formula  space group  system  functional  remark  quadrupole coupling eQVzz/h of ²⁷Al [MHz]  net spin on the atom (in its Voronoi cell) [electrons]
wurtzite AlN  P63mc  Si on Al's site next to Ti on Al's site, charge 0, spin 1, about C1 symmetry, nucleus: Al with 4 N at 1.83 to 1.90 Å, 3.16 Å from the atom with the most spin  r²SCAN on HSE06 geometries  -  -4.04  0.010
α-Al2O3  R-3c  Ir on Al's site, charge -2, spin 1, about C3 symmetry, nucleus: Al with 6 O at 1.91 to 1.93 Å, 2.7 Å from the atom with the most spin  r²SCAN on HSE06 geometries  this charge is never the stable one  1.57  -0.004